H_i near the interfaces of HfO₂ with a SiO₂ interlayer on Si(001), interface 1: SiO₂/top Si(001) face, depth into amorphous SiO₂: 1.4 Å, bonded neighbors: 2 Si (charge +1), 1 Si (charge -1) | r²SCAN (remark: one site in one model; its rebonding leaves an atom further out short of a bond; its depth differs with its charge; the same calculation in HSE06 missed its lab check) | transition level above valence band of Si (+1/0): 0.29 eV